First-principles data

Rb2 S3 [Cmc2_1, orthorhombic]
functional: r2SCAN+rVV10
shear modulus: 10 GPa
Young's modulus: 25 GPa

S1 Se1 Y2 [R3m, rhombohedral]
functional: PBEsol
shear modulus: 55 GPa
Young's modulus: 137 GPa

Ga1 Hg2 Li1 S4 [I-42m, tetragonal]
functional: r2SCAN+rVV10
shear modulus: 17 GPa
Young's modulus: 46 GPa

ScGa(BO3)2 [R-3]
functional: r2SCAN+rVV10
shear modulus: 102 GPa
Young's modulus: 261 GPa

α-Th
functional: r²SCAN
shear modulus: 42 GPa
Young's modulus: 100 GPa
experiment: shear modulus = 27.6 GPa, Young's modulus = 74 GPa

Bi2 Cu1 K1 S4 [Cmc2_1, orthorhombic]
functional: r2SCAN+rVV10
shear modulus: 23 GPa
Young's modulus: 57 GPa

Ga2 Se2 Te1 [Cc, monoclinic]
functional: r2SCAN+rVV10
shear modulus: 22 GPa
Young's modulus: 55 GPa

SbS2 [C2/m]
functional: r2SCAN+D4
shear modulus: 16 GPa
Young's modulus: 40 GPa